Ta₂V₀.₆₆₇Ni₀.₃₃₃O₆ in P4₂/mnm, tetragonal, substitutionally disordered alloy by r²SCAN+U → ⟨d_NN(V–O)⟩ 2.12 Å, ⟨d_NN(Ni–O)⟩ 2.09 Å
Si(S₁₋ₓSeₓ)₂ (x = 0.25) in Ibam, orthorhombic, substitutionally disordered alloy by r²SCAN+rVV10 → ⟨d_NN(Si–S)⟩ 2.14 Å, ⟨d_NN(Si–Se)⟩ 2.27 Å